DFT results

| Crystal | Case | Method | Remark | Average high-frequency dielectric constant ε_∞ |
|---|---|---|---|---|
| anion-site Se-doped P21/c monoclinic ZrO₂ at 3.12% of anion sites | stress-free, Zr32O62Se2 cell | DFT-LDA | not checked against measurements | 5.70 |
| ZrO₂ with the monoclinic P21/c structure and dual cation substitution by Ca (6.25%) and Ta (12.5%) | stress-free, one quasi-random Zr26Ta4Ca2O64 cell | HSE | not checked against measurements | 4.51 |
| Y,H-codoped polar orthorhombic Hf₀.₅Zr₀.₅O₂ (Pca2₁) with Y on 6.25% of cation sites and H on 3.12% of anion sites | stress-free, one quasi-random Hf15Zr15Y2O62H2 cell | r²SCAN | not checked against measurements | 4.83 |
| Ga,Sc-codoped polar orthorhombic (Pca2_1) Hf₀.₅Zr₀.₅O₂ with Ga on 3.12% and Sc on 3.12% of the cation sites and compensating vacancies on 1.56% of the O sites | stress-free, one quasi-random Hf15Zr15GaScO63 cell | HSE | not checked against measurements | 4.50 |